We ran r²SCAN on Ga$_3$AuCu$_4$Y$_2$ (P$\bar{4}$m2, no. 115) and found that its electron occupation of the 4d subshell per yttrium atom is 2.1, its centroid of the occupied Y 4d PDOS (E$_F$ = 0) is -2.39 eV, its electron occupation of the 3d subshell per copper atom is 9.7, its centroid of the occupied Cu 3d PDOS (E$_F$ = 0) is -3.27 eV, its electron occupation of the 5d subshell per gold atom is 9.6 and its centroid of the occupied Au 5d PDOS (E$_F$ = 0) is -5.06 eV.
When Zn$_2$Ir$_4$Sr$_3$ (C2/m, no. 12) is calculated with r²SCAN, the principal component of the electric field gradient at the zinc site is 8.67 ×10²¹ V/m², the (V$_{xx}$ − V$_{yy}$)/V$_{zz}$ at the Zn site is 0.57, the Zn quadrupolar coupling constant C$_Q$ (absolute value) is 25.6 MHz and the frequency of the uppermost Zn NQR line is 7.26 MHz.
We ran r²SCAN+rVV10 on TaUPbS$_6$ (P$\bar{3}$1c, no. 163) and found that its principal component of the electric field gradient at the sulfur site is 3.92 ×10²¹ V/m², its (V$_{xx}$ − V$_{yy}$)/V$_{zz}$ at the S site is 0.18, its S quadrupolar coupling constant C$_Q$ (absolute value) is 6.58 MHz and its frequency of the uppermost S NQR line is 3.31 MHz.
We ran r²SCAN on FePd6Zn2 (P42/mnm) and found that its cell volume per atom is 14.3 A^3/atom.
When C$_{32}$H$_{22}$CuN$_8$O$_4$S$_4$ (P1, no. 1) is calculated with r²SCAN+rVV10, the mean atoms-in-molecules (AIM) basin volume for Cu is 13.8 Å3, the mean atoms-in-molecules (AIM) basin volume for C is 10.1 Å3, the mean atoms-in-molecules (AIM) basin volume for O is 16.1 Å3, the mean atoms-in-molecules (AIM) basin volume for N is 15.5 Å3, the mean atoms-in-molecules (AIM) basin volume for H is 5.9 Å3 and the mean atoms-in-molecules (AIM) basin volume for S is 28.5 Å3.
When ZnZrSb$_2$ (Amm2, no. 38) is calculated with r²SCAN (remark: elastically unstable), the crystal density is 7.39 g/cm³.
When In$_5$Cu$_2$Ba (Immm, no. 71) is calculated with r²SCAN, the mean atoms-in-molecules (AIM) basin volume for Ba is 28.4 Å3, the mean atoms-in-molecules (AIM) basin volume for Cu is 18.1 Å3 and the mean atoms-in-molecules (AIM) basin volume for In is 25.1 Å3.
When KSbS$_2$ (C2/c, no. 15) is calculated with r²SCAN+rVV10, the bandgap pressure coefficient α$_P$ is -99.6 meV/GPa, the calculated band gap volume deformation potential is 1.87 eV, the calculated a$_V$ (lowest direct gap) is 2.30 eV and the K is 18.8 GPa.
When UY$_3$Na$_4$Te$_8$ (R$\bar{3}$m, no. 166) is calculated with r²SCAN+rVV10, the maximum sphere-projected spin moment is 2.79 μB.
When ZnIrCoV (F$\bar{4}$3m, no. 216) is calculated with r²SCAN, the d ln μ/d ln V of the magnetic moment μ is 1.12 and the K is 224 GPa.
We ran r²SCAN on BiCoSb (Pmn2$_1$, no. 31) and found that its mean atoms-in-molecules (AIM) basin volume for Co is 13.8 Å3, its mean atoms-in-molecules (AIM) basin volume for Bi is 26.0 Å3 and its mean atoms-in-molecules (AIM) basin volume for Sb is 24.6 Å3.
We ran r²SCAN on RhCaAs (P2$_1$3, no. 198) and found that its principal component of the electric field gradient at the arsenic site is 5.56 ×10²¹ V/m², its (V$_{xx}$ − V$_{yy}$)/V$_{zz}$ at the As site is 0.00, its As quadrupolar coupling constant C$_Q$ (absolute value) is 41.8 MHz and its frequency of the uppermost As NQR line is 20.9 MHz.